Simulation summary

In1 Rb2 Sb1 Te4 (P2/m) (with the lattice vectors of Rb₂YSbTe₄) was studied in r²SCAN, where its min. optical phonon freq. at Γ (imag. as negative) equals 37.90 1/cm.

Within LDA, F6 Hf1 Mg1 (R3̄) (with the lattice vectors of MgTiF₆) (remark: doubtful: it relaxed to a cell whose proportions differ from the given one's by over 8%) is found to have a min. optical phonon freq. at Γ (imag. as negative) of 124.2 1/cm.

Within PBEsol, ordered MgSe₀.₂Te₀.₈ (I4̄m2) (under biaxial strain of -2% in the (001) plane) is found to have a min. optical phonon freq. at Γ (imag. as negative) of 35.28 1/cm, a relative permittivity εr (electronic contribution, averaged over directions) of 5.502, a long-wavelength refractive index n∞ averaged over polarisation directions of 2.346 and a birefringence n∥ − n⊥ relative to the optic axis of 0.011.

Within vdW-DF-cx, half-Heusler MgPtSb is found to have a min. optical phonon freq. at Γ (imag. as negative) of 135.8 1/cm.

Within PBEsol, chromium diselenide (Pa3̄) is found to have a min. optical phonon freq. at Γ (imag. as negative) of 92.96 1/cm.

Within PBEsol, chalcopyrite silver aluminum telluride is found to have a min. optical phonon freq. at Γ (imag. as negative) of 31.77 1/cm, a mean κ_lat (T = 300 K) of 2.401 W m-1 K-1, a κph(300 K) perpendicular to the c axis of 2.461 W m-1 K-1, a κph ∥ c at room temperature of 2.280 W m-1 K-1 and a direction-averaged lattice contribution to the thermal conductivity at room temperature with every element isotopically pure of 2.414 W m-1 K-1.

Within PBEsol, F1 In1 O3 Pb2 (P4/nmm) is found to have a min. optical phonon freq. at Γ (imag. as negative) of -141.1 1/cm, a relative permittivity εr (electronic contribution, averaged over directions) of 6.012 and a long-wavelength refractive index n∞ averaged over polarisation directions of 2.452.

As1 Au2 S4 Sb1 (P1) (under biaxial strain of -1% in the (010) plane) was studied in r²SCAN, where its min. optical phonon freq. at Γ (imag. as negative) equals 34.63 1/cm, its relative permittivity εr (electronic contribution, averaged over directions) equals 8.158 and its long-wavelength refractive index n∞ averaged over polarisation directions equals 2.856.

Co3 Cu1 Ti4 (Pmmm) ([100], [010] shear strain component = +3%) was studied in PET-OMat-S (machine-learned potential), where its min. optical phonon freq. at Γ (imag. as negative) equals -30.09 1/cm.

Within SevenNet-l3i5 (machine-learned potential), C4 Mo2 Si1 V1 (P3m1) (remark: doubtful: it relaxed to a cell whose proportions differ from the given one's by over 8%) is found to have a min. optical phonon freq. at Γ (imag. as negative) of 34.98 1/cm.

Within PBEsol, yttrium niobate (P2₁/c) is found to have a min. optical phonon freq. at Γ (imag. as negative) of -134.9 1/cm, a relative permittivity εr (electronic contribution, averaged over directions) of 5.457 and a long-wavelength refractive index n∞ averaged over polarisation directions of 2.336.

InBN2 (P-4m2) (at 4.5 GPa) was studied in PBEsol, where its min. optical phonon freq. at Γ (imag. as negative) equals 245.3 1/cm.

Within r²SCAN, As2 B1 Rb3 (C2/c) is found to have a min. optical phonon freq. at Γ (imag. as negative) of 43.27 1/cm, a relative permittivity εr (electronic contribution, averaged over directions) of 4.197 and a long-wavelength refractive index n∞ averaged over polarisation directions of 2.049.

PtZnIn (F-43m) was studied in SG4, where its min. optical phonon freq. at Γ (imag. as negative) equals 139.6 1/cm.

Within PBEsol, Al1 Ni1 Rh1 Ti1 (F4̄3m) is found to have a min. optical phonon freq. at Γ (imag. as negative) of 133.4 1/cm.

Within r²SCAN, Ag1 Au6 Li1 (Cmmm) (ε_[010] = +1.5%, uniaxial) is found to have a min. optical phonon freq. at Γ (imag. as negative) of 48.81 1/cm.